crystal  theory  valence offset (film less substrate) [eV]  experiment
Ge(110) grown on ZnSe(110)  r2SCAN+rVV10  1.36  the interface of Ge with ZnSe: valence band offset = 1.44 eV (Ge's edge is the higher, Ge deposited on cleaved ZnSe, synchrotron photoemission)